First-principles data

DFT-HSE06 gives a near-interfacial germanium vacancy in a SiO2/Si0.75Ge0.25 heterostructure ((110) orientation, Si0.75Ge0.25 strained to match Si) (distance into Si0.75Ge0.25 from interface 1: 4.8 Å, first coordination shell of 1 Ge and 3 Si) (remark: one site in one model; one charge is only metastable; the defect moves or rebonds away from this site; its rebonding leaves an atom further out short of a bond; not converged with the cell's size; this method missed its lab check) a thermodynamic charge-state transition energy (-2/-3) from the valence band top of Si0.75Ge0.25 of 1.08 eV, a depth of the (-2/-3) level below the Si0.75Ge0.25 conduction band minimum of -0.19 eV, an ε(-2/-3) − E_VBM, a-SiO2 of 4.90 eV, an EC − Et (-2/-3, a-SiO2) of 2.57 eV, a thermodynamic charge-state transition energy (-3/-4) from the valence band top of Si0.75Ge0.25 of 1.18 eV and a depth of the (-3/-4) level below the Si0.75Ge0.25 conduction band minimum of -0.29 eV.